amorphous HfO2 with 6.7 OH per 100 Å² of surface, HfCl4 adsorbed on a full inhibitor layer of benzotriazole (bound by benzotriazole + OH* → C6H4N3* + H2O; 4.2 per nm²), less one molecule per cell,, cell footprint 1.19 nm²
functional: transition-state theory on r2SCAN+rVV10
remark: not checked against measurements; it binds more strongly between the inhibitors; one patch of a glass that a learned potential made; rates may be too high at low temperature; with estimated vibrations
k_B T² d ln k_des/dT for molecular desorption at 250 °C: 1.10 eV
log10 A (s⁻¹), molecular desorption, 250 °C: 18.8
log10[k_des,mol (s⁻¹)] at 150 °C: 5.7
log10[k_des,mol (s⁻¹)] at 250 °C: 8.2
log10[k_des,mol (s⁻¹)] at 350 °C: 9.9